When a two-dimensional (2D) nanosheet of SnGeSe2 (space group Pmc21) (1-layer-thick film) is calculated with LDA, the cleavage energy is 0.47 J/m2.
When ZrPtSe2Te2 (space group Pm) is calculated with PBE+D3(BJ), the lattice constant a is 5.857 Å, the cell length b is 3.845 Å, the lattice parameter c is 6.382 Å, the mass per unit volume is 8.085 g/cm3, the mean nearest-neighbor separation is 2.613 Å and the interaxial angle β in the conventional cell is 91.70 °.